We ran r2SCAN+rVV10 on polar orthorhombic (Pca21) ZrO2 ((011) film at +3% biaxial strain, uniform polarization reversal with oxygen crossing the cation planes, through Pbcm) and found that its volume per cation site (at the transition state) is 34.03 Å³ and its theoretical band gap (at the transition state) is 4.41 eV.
We ran r²SCAN on diffusion of the pair of substitutional Ta and a vacancy on Al sites along the Σ3 (112)[1-10] symmetric tilt grain boundary in L12 Al3Sc (remark: not checked against measurements) and found that its migration barrier (along [1-10]) is 2.80 eV, its migration barrier (along [11-1]) is 2.72 eV, its migration barrier in the easiest direction minus the bulk's is 1.15 eV and its migration barrier in the easiest direction minus the bulk's, plus the segregation energy is -0.61 eV.
When an O atom (bonded to 2 In and 2 Zn at 2.00 to 2.12 Å) in a-InGaZnO (In:Ga:Zn = 3:1:1) (pristine, quenched model 7) is calculated with r2SCAN with semicore states (remark: such values missed their lab check; a learned potential made the glass), the quadrupole coupling C_Q of ¹⁷O is 2.09 MHz.
We ran r2SCAN with HSE06 band edges on Cd_C in Si2CN4 (Aea2) (remark: the host's gap may be too narrow) and found that its transition level above valence band (+2/0) is 1.42 eV, its transition level below conduction band (+2/0) is 4.35 eV, its transition level above valence band (0/-2) is 3.41 eV and its transition level below conduction band (0/-2) is 2.36 eV.
When the surface reaction CH3C(N)NCH2O(ads) + O(ads) → CH3C(N)NCHO(ads) + OH(ads) on Cu(111) is calculated with rev-vdW-DF2, the C-H distance in the transition state (breaking bond) is 1.29 Å, the H-O distance in the transition state (forming bond) is 1.42 Å, the magnitude of the transition state's imaginary frequency (rigid slab) is 1346 cm-1, the net Bader charge on the adsorbate in the transition state is -2.01 e and the zero-point correction to the forward barrier is -0.16 eV.
We ran HSE06 ΔSCF on r2SCAN+rVV10 geometries on a surface Hf atom (bonded to 6 O, and to O of the adsorbate; 1.6 Å below the adsorbate-free surface's top heavy atom) beside reacted H2O (split into OH (on Hf) and H (on N)) on aminated monoclinic HfO2(001) with 3.8 × 10¹⁴ cm⁻² bridging NH2 and 3.8 × 10¹⁴ cm⁻² bridging OH (surface coverage 0.95 nm⁻²) (remark: its lab check passed, but had no case like this; the surface is metastable, as it has a lower form; other products may be lower; less sure for a transition metal in a compound) and found that its core-level Hf 4f7/2 binding-energy shift (relative to the substrate's own line) is 0.14 eV.
We ran RPBE//r2SCAN+rVV10 on the reaction SiH3* → SiH2* + H* (decomposition of an adsorbed fragment; the group's H moves to a surface In atom that is two bonds from its site, and its Si atom bonds to a surface As atom that is bonded to its site) at two bonded surface atoms (In-SiH3 and As-H) on otherwise unpassivated InAs(110) surface (slab model with a 1.57 nm² lateral cell) (remark: r2SCAN+rVV10 missed its lab check on barriers) and found that its activation barrier is 1.67 eV and its reverse barrier is 0.67 eV.
We ran GGA-PBEsol on Zr randomly substituted for Si in Zr2Si (I4/mcm) (concentration 19% on the silicon sublattice, 6.2 per 100 sites overall) and found that its density of states at the Fermi level is 0.69 states/(eV atom).
We ran r²SCAN on an O atom (bonded to 1 Ga and 2 Zn; 3.01 Å from the defect) at an O vacancy holding one H (charge -1; as H on metal; the missing O was bonded to 1 In and 2 Ga; nearest metals In at 1.7 Å, Ga at 1.9 Å, Ga at 1.9 Å, Ga at 3.2 Å and Ga at 3.6 Å) in a-InGaZnO (In:Ga:Zn = 1:4:1) (remark: not checked against measurements; a learned potential made the glass; metals trap two of the electrons, and in HSE06 such forms are almost never as stable as charge +1; without the cell's charged background, about 0.2 eV higher per unit of positive charge; with the core hole its sign may differ) and found that its initial-state O 1s binding-energy shift (relative to its element's mean in the defect-free film) is -0.71 eV and its initial-state O 1s binding-energy shift (relative to the same atom without the defect) is -0.03 eV.
When F on O's site in amorphous In-Ga-Zn oxide (In:Ga:Zn = 1:3:2) (at an O site originally bonded to Ga at 1.85 Å, In at 2.06 Å, In at 2.12 Å, Zn at 2.47 Å, Fermi level at the conduction band minimum, against ½F2 and ½O2) is calculated with DD-PBE0 (remark: a learned potential made the glass; not checked against measurements; one site in one model; it settled at another place or with other bonds), the formation energy (charge +1) is -0.44 eV.
When GaAs:Hg (F-43m, N_Hg = 6.9×10²⁰ cm⁻³, 3.12% of Ga sites) (neutral dopants in a periodic supercell, undoped r2SCAN lattice parameters, without SOC) is calculated with r²SCAN (remark: the same calculation in HSE06 missed its lab check), the rise of the absorption edge (undoped host with as many holes in rigid bands) is 0.417 eV, the optical effective mass (undoped host with as many holes in rigid bands) is 0.409 m_e and the unscreened plasma energy (undoped host with as many holes in rigid bands) is 1.52 eV.
We ran HSE06 at r2SCAN's lattice on a V_Ge-H_i pair in α-quartz GeO2 (P3121) (q = -3, point group C1) and found that its bond length H-O (at the defect, 72-site cell, one k-point) is 1.045 Å and its distance H···O (to the nearest acceptor that the defect's H faces, 72-site cell, one k-point) is 1.475 Å.